Computed values

Q: What does PBEsol give for S substituting for Se (site 3 of 3) in In6GaTe4Se3 (Cm) (1 in 9)?
A: The lattice constant a is 7.332 Å, the lattice constant b is 4.218 Å, the lattice constant c is 24.06 Å, the mean distance from the doped site to its 6 nearest neighbours is 2.785 Å and the change in volume per atom is -0.497 %.

Task: estimate the r2SCAN+D3(BJ) result for Sn2ReMoS8 (P-6m2).
Answer: lattice constant a 3.397 Å and lattice constant c 24.17 Å

Q: What does r²SCAN give for Ti_Zr (8-fold site) in AlCuNiZr (P-6m2) (on 1 of 8 sublattice sites)?
A: The lattice constant a is 4.133 Å, the lattice constant c is 7.950 Å, the mean distance from the doped site to its 8 nearest neighbours is 2.644 Å and the change in volume per atom is -1.127 %.

Q: What does r²SCAN give for W7Ni6 (R-3m)?
A: The lattice constant a is 4.755 Å, the lattice constant c is 26.24 Å, the density is 15.89 g/cm³, the mean distance to the nearest neighbour is 2.482 Å and the shortest distance between two atoms is 2.352 Å.

Task: estimate the PBEsol result for Bi substituting for Sb in LaPtSb (P63/mmc) (1 in 8) (remark: doubtful: the cell's symmetry or starting geometry may have kept it from a lower structure).
Answer: lattice constant a 4.571 Å, lattice constant c 8.201 Å, mean distance from the doped site to its 3 nearest neighbours 2.721 Å and change in volume per atom 0.574 %

Q: What does r²SCAN give for Sb_Ag in 3R-silver gallium oxide (on 1 of 7 sublattice sites)?
A: The lattice constant a is 2.992 Å, the lattice constant c is 18.91 Å, the mean distance from the doped site to its 2 nearest neighbours is 2.186 Å and the change in volume per atom is 1.534 %.

Task: estimate the r²SCAN result for Pt8LaSr3 (Cm).
Answer: lattice constant a 9.589 Å, lattice constant b 5.536 Å and lattice constant c 9.557 Å

Q: What does r²SCAN give for NbMnRuIr (F-43m)?
A: The lattice constant a is 6.221 Å.

Q: What does PBEsol give for Ga_Pt (next to 6 Co, 4 Pd and 2 Pt) in PdPt2Co5 (Pmm2) (on 1 of 8 sublattice sites)?
A: The lattice constant a is 3.677 Å, the lattice constant b is 3.672 Å, the lattice constant c is 7.226 Å, the mean distance from the doped site to its 12 nearest neighbours is 2.643 Å and the change in volume per atom is -0.528 %.

Q: What does r²SCAN give for Au6Si (P4/mmm)?
A: The lattice constant a is 4.193 Å and the lattice constant c is 7.029 Å.

Task: estimate the r²SCAN result for Si_Ga (site 1 of 2) in Ga2HgPo4 (I-4) (on 1 of 10 sublattice sites).
Answer: lattice constant a 6.417 Å, lattice constant c 12.16 Å, mean distance from the doped site to its 4 nearest neighbours 2.689 Å and change in volume per atom 0.552 %

Q: What does r²SCAN give for Al8Au (I4/mmm)?
A: The lattice constant a is 8.489 Å, the lattice constant c is 3.976 Å, the density is 4.785 g/cm³, the mean distance to the nearest neighbour is 2.816 Å and the shortest distance between two atoms is 2.813 Å.

Q: What does r²SCAN give for Sb_Te (site 4 of 6) in Zn7SeTe6 (R3m) (on 1 of 18 sublattice sites)?
A: The lattice constant a is 4.275 Å, the lattice constant c is 73.42 Å, the mean distance from the doped site to its 4 nearest neighbours is 2.583 Å and the change in volume per atom is -0.168 %.

Q: What does r²SCAN give for Ti_Ta in TaHfC2 (R-3m) (on 1 of 7 sublattice sites)?
A: The lattice constant a is 3.203 Å, the lattice constant c is 15.75 Å, the mean distance from the doped site to its 6 nearest neighbours is 2.236 Å and the change in volume per atom is -0.432 %.

Task: estimate the r²SCAN result for Sb substituting for Se (next to 3 Cu and 1 Ta) in Cu6TaNbSe8 (I-4m2) (1 in 16).
Answer: lattice constant a 8.022 Å, lattice constant c 11.38 Å, mean distance from the doped site to its 4 nearest neighbours 2.615 Å and change in volume per atom 0.733 %

When Fe2AgS3 (argentopyrite) is measured, the density is 4.25 g/cm³.
Q: What does PBEsol give for Fe2AgS3 (P21/c) (remark: doubtful)?
A: The lattice constant a is 6.239 Å, the lattice constant b is 6.164 Å, the lattice constant c is 12.06 Å, the density is 5.158 g/cm³, the mean distance to the nearest neighbour is 2.173 Å and the β of the conventional cell is 118.8 °.

Task: estimate the r²SCAN result for Pt_Cd in cadmium diarsenide (I4122) (on 1 of 8 sublattice sites).
Answer: lattice constant a 7.988 Å, lattice constant c 4.690 Å, mean distance from the doped site to its 4 nearest neighbours 2.478 Å and change in volume per atom -1.919 %

Q: What does HSE06 give for Ga2SiS (I-42d)?
A: The lattice constant a is 5.552 Å, the lattice constant c is 11.27 Å, the density is 3.816 g/cm³, the mean distance to the nearest neighbour is 2.400 Å and the shortest distance between two atoms is 2.384 Å.

Q: What does HSE06 give for Se_Be in orthorhombic beryllium silicon nitride (6.25% Se doping)?
A: The lattice constant a is 5.005 Å, the lattice constant b is 5.797 Å, the lattice constant c is 4.701 Å, the mean distance from the doped site to its 4 nearest neighbours is 2.132 Å and the change in volume per atom is 2.958 %.

Task: estimate the HSE06 result for V substituting for S in KCrS2O8 (P-3) (1 in 6).
Answer: lattice constant a 4.881 Å, lattice constant c 8.206 Å, mean distance from the doped site to its 4 nearest neighbours 1.693 Å and change in volume per atom 2.898 %

Task: estimate the r²SCAN result for Ti_In in a sheet of InSbSe3 (on 1 of 4 sublattice sites) (remark: doubtful).
Answer: lattice constant a 3.949 Å and change in area per atom -0.797 %

Q: What does HSE06+D3 give for Al_In (site 2 of 2) in γ-indium monoselenide (R3m) (12.5% Al doping)?
A: The lattice constant a is 3.990 Å, the lattice constant c is 25.65 Å, the mean distance from the doped site to its 4 nearest neighbours is 2.506 Å and the change in volume per atom is -1.964 %.

Q: What does PBEsol give for Ni2RhFe (P4/mmm)?
A: The lattice constant a is 3.565 Å and the lattice constant c is 3.638 Å.

Task: estimate the r²SCAN result for Pd substituting for Cu in Ni2CuAl3 (P4/mmm) (1 in 4).
Answer: lattice constant a 2.897 Å, lattice constant c 8.745 Å, mean distance from the doped site to its 14 nearest neighbours 2.732 Å and change in volume per atom 1.124 %

Q: What does PBEsol give for Pb_Al (site 1 of 2) in Al3Mn (I4/mmm) (on 1 of 27 sublattice sites)?
A: The lattice constant a is 3.778 Å, the lattice constant c is 7.919 Å, the mean distance from the doped site to its 12 nearest neighbours is 2.806 Å and the change in volume per atom is 2.674 %.

Q: What does r²SCAN give for ordered Ba0.125Sr0.875TiO3 (Pm-3m)?
A: The lattice constant a is 7.848 Å.

Q: What does r²SCAN give for AgPdSrBa (F-43m)?
A: The lattice constant a is 7.783 Å, the density is 6.188 g/cm³, the mean distance to the nearest neighbour is 3.370 Å and the shortest distance between two atoms is 3.370 Å.

Q: What does PBEsol give for N substituting for S (site 1 of 2) in Pb5S3Se2 (C2/m) (1 in 9)?
A: The lattice constant a is 14.00 Å, the lattice constant b is 4.161 Å, the lattice constant c is 10.25 Å, the mean distance from the doped site to its 6 nearest neighbours is 2.653 Å and the change in volume per atom is -3.038 %.

Task: estimate the r2SCAN+rVV10 result for CoTeBr (C2/m).
Answer: lattice constant a 13.38 Å, lattice constant b 3.591 Å, lattice constant c 6.446 Å, density 6.361 g/cm³, mean distance to the nearest neighbour 2.497 Å and β of the conventional cell 116.1 °

Q: What does r2SCAN+D3(BJ) give for TaHfS2Se2 (Cm)?
A: The lattice constant a is 13.68 Å, the lattice constant b is 3.547 Å, the lattice constant c is 12.31 Å, the density is 7.268 g/cm³, the mean distance to the nearest neighbour is 2.529 Å and the β of the conventional cell is 117.1 °.

Task: estimate the HSE06 result for BeHgS2 (Pmn21).
Answer: lattice constant a 3.714 Å, lattice constant b 7.698 Å, lattice constant c 5.367 Å, density 5.923 g/cm³, mean distance to the nearest neighbour 2.196 Å and shortest distance between two atoms 2.076 Å

Task: estimate the r²SCAN result for Al_Si (site 2 of 5) in GeSi13 (R3) (on 1 of 39 sublattice sites).
Answer: lattice constant a 10.25 Å, lattice constant c 9.445 Å, mean distance from the doped site to its 4 nearest neighbours 2.430 Å and change in volume per atom 0.619 %